First-principles data

compound	space group	functional	result
YBiO2S	P21/m, no. 11	r2SCAN	nearest neighbours (Bi–O) 2.19 Å; nearest neighbours (Y–O) 2.26 Å; nearest neighbours (Y–S) 2.75 Å
Mn2PdTe4	C2/m, no. 12	r2SCAN	nearest neighbours (Pd–Te) 2.72 Å; nearest neighbours (Mn–Te) 2.73 Å
BaGaBi	P63mc, no. 186	r²SCAN+rVV10	nearest neighbours (Ga–Bi) 2.89 Å; nearest neighbours (Ba–Ga) 3.30 Å
sodium scandium diphosphate (NaScP2O7)	P21/c, no. 14	r2SCAN	nearest neighbours (P–O) 1.50 Å; nearest neighbours (Sc–O) 2.01 Å; nearest neighbours (Na–O) 2.48 Å
Ca3PdPt8	R-3m	r2SCAN	nearest neighbours (Pt–Pt) 2.67 Å; nearest neighbours (Pd–Pt) 2.68 Å; nearest neighbours (Ca–Pt) 3.07 Å
V3InSb5	P6/mmm, no. 191	r²SCAN+rVV10	nearest neighbours (V–Sb) 2.71 Å; nearest neighbours (V–V) 2.71 Å; nearest neighbours (In–Sb) 3.70 Å
AgMgF6	P-1, no. 2	r2SCAN	nearest neighbours (Ag–F) 1.93 Å; nearest neighbours (Mg–F) 1.93 Å
ZnCr3(SO4)6	R3	r²SCAN+U	nearest neighbours (S–O) 1.45 Å; nearest neighbours (Cr–O) 1.93 Å; nearest neighbours (Zn–O) 2.05 Å
Y2Sc3Cu2	C2/m	r2SCAN	nearest neighbours (Sc–Cu) 2.71 Å; nearest neighbours (Y–Cu) 2.94 Å
CoGa2IO8	Cmmm, no. 65	r2SCAN	nearest neighbours (Ga–O) 1.87 Å; nearest neighbours (Co–O) 1.88 Å; nearest neighbours (I–O) 1.89 Å
SrLaSn2	Pmc21, no. 26	r2SCAN	nearest neighbours (Sn–Sn) 2.97 Å; nearest neighbours (Sr–Sn) 3.32 Å; nearest neighbours (La–Sn) 3.38 Å
RbCu2SbBr6	R-3, no. 148	r²SCAN+rVV10	nearest neighbours (Cu–Br) 2.34 Å; nearest neighbours (Sb–Br) 2.82 Å; nearest neighbours (Rb–Br) 3.36 Å